r²SCAN run on non-crystalline InGaZnO4, Zn atom (with a share of the trapped electrons; neighbours O at 2.02, 2.05 and 2.09 Å; nearest metal Ga at 2.38 Å; 1.51 Å from the defect) at an O vacancy (charge 0; the missing O was bonded to 1 In, 1 Ga and 2 Zn; nearest metals Zn at 1.5 Å, Ga at 2.0 Å, Zn at 2.3 Å, In at 2.9 Å and Ga at 3.3 Å) (remark: a learned potential made the glass) finished: increase in s-electron count within the atomic sphere relative to the same atom without the defect = 0.11